First-principles data

At the LAK on r2SCAN geometries level, an O vacancy (charge +1; the missing O was bonded to 1 In and 3 Zn; nearest metals In at 1.8 Å, Zn at 2.2 Å, Zn at 2.4 Å, Zn at 2.5 Å and Ga at 3.5 Å) in amorphous InGaZnO4 (cooled at 270 K/ps) (remark: not checked against measurements; a learned potential made the glass; it may ionize in a larger cell; this form is never the stable one in HSE06) shows a standard deviation of the whole ESR pattern from In, Ga and H hyperfine splittings of 345.1 mT, a standard deviation of the whole ESR pattern from In, Ga and H hyperfine splittings (without the nucleus that adds most) of 12.9 mT and a participation ratio of the spin (as a share of a cell of about 170 atoms) of 0.044.